Task: estimate the r2SCAN+rVV10 result for the reaction O-H* + Si2Cl6 → O-SiCl3* + SiHCl3 on methylated a-SiO2 slab modeling SiOCH, bearing 2.8 Si-CH3 groups and 1.4 OH groups per nm² (1.45 nm² periodic slab model) (remark: this method missed its lab check on barriers; one patch of a glass that a learned potential made; the slab may have a lower form).
Answer: ΔE‡ (from the adsorbed state) 1.59 eV and transition-state energy relative to the separated reactants 1.06 eV

Task: estimate the RPBE//r2SCAN+rVV10 result for the reaction SiH2CH3* → SiH(CH3)* + H* (decomposition of an adsorbed fragment; the group's H moves to a surface Ge atom that is three or more bonds from its site, and its Si atom bonds to a surface Ge atom that is two bonds from its site) at the two atoms of one dimer (Ge-SiH2CH3 and Ge-H) on Ge-terminated Si(001)-(2×1), clean apart from the reaction site, with Ge as the top atomic layer (2.36 nm² simulation cell) (remark: not checked against measurements; a state with two lone dangling bonds may have a lower, spin-polarized form).
Answer: reaction energy (ΔE_rxn) 0.51 eV

Q: What does LAK + Boltzmann transport give for C54 TiSi2(001) with 8.3 H atoms per nm², deposited at random and annealed (mean of 2 samples, 157 Å² surface cell, with a the shortest axis and c the longest) (remark: the same calculation in r2SCAN missed its lab check on pure metals; the bare face reconstructs in this cell)?
A: The 1 - p (0 for a specular surface) is 0.764, the direction-averaged (ρ − ρ_bulk)·d per surface of a thick film is 12.50 μΩ cm nm, the dρ/d(1/t) per surface in the thick-film limit, J ∥ [100] is 13.86 μΩ cm nm and the dρ/d(1/t) per surface in the thick-film limit, J ∥ [010] is 11.12 μΩ cm nm.

Task: estimate the r2SCAN+rVV10 result for a neutral Be atom on Al's site in clean AlN(10-10) (1.23 nm² cell) (remark: this method missed its lab check; a carrier lies partly on the slab's underside; may include the trapping of the dopant's carrier).
Answer: ΔE_seg from layer 6 to the surface layer, negative when the atom prefers the surface layer -2.17 eV and ΔE_seg from layer 6 to layer 3, negative when the atom prefers layer 3 -0.60 eV

Task: estimate the DFT (LDA) result for perovskite-structured BaSnO3 ((001) film at +3% biaxial strain, space group Fmmm) (remark: not checked against measurements; its symmetry isn't settled).
Answer: deformation energy vs. the unstressed lattice 112.5 meV per formula unit and average biaxial stress (+ tensile, − compressive) 8.3 GPa

Q: What does optB88-vdW//r2SCAN+rVV10 give for MoCl5 adsorbed on a full inhibitor layer of 3-hexyne (bound by hexyne → C6H9* + ½ H2; 3.4 per nm²), less one molecule per cell, on W(110) (clean surface) (1.48 nm² periodic slab model) (remark: not checked against measurements)?
A: The E_ads of the molecule (negative = bound) is -4.21 eV.

Q: What does ωB97M-V//ωB97X-D3(BJ) give for dissociative ionization of gaseous WH6 into WH5 + H⁺ + 2 e⁻ by electron impact (remark: not checked against measurements)?
A: The reaction threshold energy from thermochemistry at 0 K is 16.14 eV.

Q: What does rev-vdW-DF2 give for the CH2CCC/Ru(0001) adsorption system (remark: this method missed its lab check)?
A: The ΔE_form (ref. CH4(g) and H2(g)) is 4.48 eV.

Task: estimate the PBE0-D3(BJ)//ωB97X-D3(BJ) result for gaseous As(tBu)Cl2 (name: (tert-butyl)dichloroarsine) (remark: not checked against measurements).
Answer: adiabatic ionisation potential (AIP) 8.62 eV, EA_adiab 1.27 eV and vertical detachment energy of the anion 2.96 eV

Task: estimate the PBE0-D3(BJ)//ωB97X-D3(BJ) result for the loss of F⁻ from MoF6 on gas-phase electron attachment to leave neutral MoF5 (remark: not checked against measurements).
Answer: reaction threshold energy from thermochemistry at 0 K 0.38 eV

Task: estimate the ωB97M-V//ωB97X-D3(BJ) result for dissociative ionization of gaseous RuH2Cl2 into RuHCl2 + H⁺ + 2 e⁻ by electron impact (remark: not checked against measurements).
Answer: reaction threshold energy from thermochemistry at 0 K 15.82 eV

Q: What does harmonic transition-state theory on optB88-vdW//rev-vdW-DF2 give for the reaction cyclo[CH(SiI3)CHCHCHCH]* → (Cp)* + SiI3* on Si-terminated MnP-type RhSi(011) (axes b < a < c) (remark: the same calculation in rev-vdW-DF2 missed its lab check on barriers; a reactant or product has no intact minimum)?
A: The log10 of the forward rate constant in s⁻¹ at 200 °C is 3.3, the log10 of the forward rate constant in s⁻¹ at 300 °C is 5.3, the log10 of the forward rate constant in s⁻¹ at 400 °C is 6.6 and the log₁₀ of the surface reaction probability per collision from the gas phase at 300 °C is 0.0.

Q: What does rev-vdW-DF2 give for the C2H2/Mo(111) adsorption system?
A: The shortest adsorbate-to-substrate C–Mo bond distance is 2.23 Å, the C–H bond length in the adsorbate is 1.14 Å and the adsorbate C–C bond length is 1.48 Å.

Q: What does scalar-relativistic r2SCAN give for an isolated pair of neutral Mo and Rh atoms (lowest electronic state found, the interaction energy over the bare nuclei's repulsion) (remark: not checked against measurements)?
A: The screening function φ(1.3 Å) is 0.00184, the screening function φ(1.4 Å) is 0.00111, the screening function φ(1.5 Å) is 0.000622, the screening function φ(1.6 Å) is 0.000302, the screening function φ(1.8 Å) is -2.69e-05 and the screening function φ(2 Å) is -0.000147.

Task: estimate the PBEsol + dilute-defect thermodynamics result for a vacant silicon site in W5Si3 (I4/mcm) (Si at the 8h position) (remark: not checked against measurements).
Answer: effective E_f of the defect in stoichiometric material at low T 1.70 eV

Task: estimate the DFT-r2SCAN result for rock salt ZnO with Cd on 25% of the cation sites (stress-free, one quasi-random Zn36Cd12O48 cell) (remark: the same calculation in r2SCAN+rVV10 missed its lab check).
Answer: energy relative to the wurtzite phase 166.9 meV per formula unit